Simulation summary

When the transition state for diffusion of N into the Mo/Si-terminated tetragonal MoSi2(110) surface (the most weakly bound atom of an adsorbed layer of 5.6 N atoms/nm² (3 per cell), with the others left on the surface, between its most stable site up to 2.15 Å deep and that 2.15 to 4.3 Å deep) is calculated with rev-vdW-DF2, the maximum displacement of a substrate atom due to all N atoms in the supercell is 1.26 Å and the N-induced host strain energy (supercell total for all N atoms) is 3.54 eV.
We ran r2SCAN+rVV10 on the Pt(111)/w-AlN(0001)/Pt(111) capacitor in short circuit (8 cation planes thick, fcc Pt strained to fit the film, abrupt single-domain model, with 1/3 N removed for each outermost cation at its top interface, polarized away from the top interface, planes counted from the interface that the polarization points away from) (remark: not checked against measurements; an electrode reconstructed) and found that its out-of-plane polar cation–anion displacement δz in cation plane 2 is 0.59 Å, its out-of-plane polar cation–anion displacement δz in cation plane 3 is 0.60 Å, its out-of-plane polar cation–anion displacement δz in cation plane 4 is 0.60 Å, its out-of-plane polar cation–anion displacement δz in cation plane 5 is 0.60 Å, its out-of-plane polar cation–anion displacement δz in cation plane 6 is 0.60 Å and its out-of-plane polar cation–anion displacement δz in cation plane 7 is 0.60 Å.